Simulation summary

SnCl4 + CH3C(O)OH → Sn(CH3C(O)O)Cl3 + HCl (protonolysis, gas phase) / ωB97X-D3(BJ) / Sn-O bond length in the first product (bond formed by the reaction): 2.08 Å / Mayer bond order (MBO) of the newly formed Sn–O bond in the first product: 1.07 / Hirshfeld partial charge on the Sn atom of the first product: 0.60 e / new H–Cl bond length in the second product: 1.28 Å / BO_Mayer(H–Cl) of the new bond in product 2: 0.99
first-formed intermediate in the aqueous reaction of HF2⁻ with the SnO2 model cluster SnF3-OSn(OH)3 that breaks the tin–oxygen bond, 3 further explicit waters, etchant at 1 mol/L, a path on which the metal first binds the new group; at this point: with the bond whole and a new group other than water on the metal / B3LYP-D4/C-PCM / r(Sn–O_leaving): 2.125 Å
second TS in the Sn-O bond-breaking reaction of the SnO2 model cluster Sn(OH)3-OSn(OH)3 with HF2⁻(aq), 3 further explicit waters, etchant at 1 mol/L, a path on which the metal first binds the new group; at this point: Sn-F forms / B3LYP-D4/C-PCM / r(Sn–O_leaving): 2.135 Å / magnitude of the imaginary vibrational frequency: 87 cm⁻¹ / incipient Sn–F bond length: 2.972 Å / ∠(forming bond, bond to LG): 74 degrees